First-principles data

* SnPb2GeS4 (Pm), 2D form, thickness 1 layer: SevenNet-0 (machine-learned potential) (remark: doubtful: it includes the strain energy of another functional's geometry) ΔHf -0.40 eV atom⁻¹
* MgCdCl4 (C2/m): DFT-LDA hole effective mass (harmonic mean over directions) 1.415 m0
* CoVSi (Pnma), (100) facet, 5.9-Å-thick slab: RPBE (remark: doubtful: it includes the strain energy of another functional's geometry) surface formation energy 3.07 J/m^2
* Al9Nb2Ta (Immm), (001) facet, 11.5-Å-thick slab: MACE-MPA-0 (machine-learned potential) surface formation energy 1.99 J/m^2